Calculated properties

hexagonal Ru (ruthenium) [P6$_{3}$/mmc], substitutional-interstitial Cu-C pair (Cu on the Ru site), 96 atoms in the defect-free supercell / PBEsol on rescaled r²SCAN geometries (remark: not checked against measurements; only an order of magnitude, with no vibrational entropy) / log₁₀ K$_{eq}$ for the pairing reaction X + Y ⇌ XY at 100 °C (dilute limit, concentrations normalized per host atom): 3.4 / log₁₀ K$_{eq}$ for the pairing reaction X + Y ⇌ XY at 400 °C (dilute limit, concentrations normalized per host atom): 2.4